Computed values

At the r2SCAN+U level, OV (P21212, orthorhombic) shows a total magnetic moment per atom of 0.0 μB per atom. At the DFT (r2SCAN) level, VPd2 (Immm) shows a total magnetic moment per atom of 0.0 μB per atom. According to DFT (r2SCAN), B2BeO4 (Cmc21, orthorhombic) has a total magnetic moment per atom of 0.0 μB per atom. At the DFT (r2SCAN) level, BaBe6P2Si2 (C2/m, monoclinic) shows a total magnetic moment per atom of 0.0 μB per atom. According to DFT (r2SCAN), LaFe4Al8 (I4/mmm) has a total magnetic moment per atom of 0.0 μB per atom. At the DFT (PBEsol) level, Sc2Co3Si (P63/mmc) shows a total magnetic moment per atom of 0.0 μB per atom. According to r2SCAN+rVV10, AgAu4GaZn4 (P4/m, tetragonal) has a total magnetic moment per atom of 0.0 μB per atom. According to DFT (r2SCAN), Ba3O5Zn2 (Ccce, orthorhombic) has a total magnetic moment per atom of 0.0 μB per atom. At the DFT (r2SCAN) level, AgCu2Ir (P4/mmm, tetragonal) (remark: the magnetic order is undecided) shows a total magnetic moment per atom of 0.2 μB per atom. According to DFT (r2SCAN), LaO5ScSi (C2/c, monoclinic) has a total magnetic moment per atom of 0.0 μB per atom. According to r2SCAN+rVV10, Sb2Se7Si (P1, triclinic) has a total magnetic moment per atom of 0.0 μB per atom. At the DFT (r2SCAN) level, Ba3Ge4MnSb2 (Cmcm, orthorhombic) shows a total magnetic moment per atom of 0.0 μB per atom. According to r2SCAN+rVV10, Br6LuSi (P-31m, trigonal) has a total magnetic moment per atom of 0.0 μB per atom. At the DFT (r2SCAN) level, Ca3NbO5 (P-1, triclinic) (remark: the magnetic order is undecided) shows a total magnetic moment per atom of 0.0 μB per atom. At the DFT (r2SCAN) level, Co2CuInMnSi (Cm, monoclinic) shows a total magnetic moment per atom of 1.1 μB per atom. At the r2SCAN+U level, LuNiO3 (P21/c) shows a total magnetic moment per atom of 0.2 μB per atom. According to r2SCAN+U, CuFeO5Sc2 (R3m, rhombohedral) has a total magnetic moment per atom of 0.0 μB per atom. At the DFT (r2SCAN) level, ordered KPt2Ga0.5Al0.5 (I-4, tetragonal) shows a total magnetic moment per atom of 0.0 μB per atom. According to r2SCAN+rVV10, Bi2CuInO6 (P2/m, monoclinic) has a total magnetic moment per atom of 0.0 μB per atom. At the DFT (r2SCAN) level, TcZn4Zr (F-43m, cubic) shows a total magnetic moment per atom of 0.0 μB per atom. According to r2SCAN+rVV10, HfNiAs2 (P63/mmc) has a total magnetic moment per atom of 0.0 μB per atom. According to PBE0, BaCl4Li2 (I422, tetragonal) has a total magnetic moment per atom of 0.0 μB per atom. According to r2SCAN+rVV10, FSe2Y (Cmcm, orthorhombic) has a total magnetic moment per atom of 0.0 μB per atom. According to r2SCAN+U, CaFeO3 (P63/mmc, hexagonal) has a total magnetic moment per atom of 0.0 μB per atom.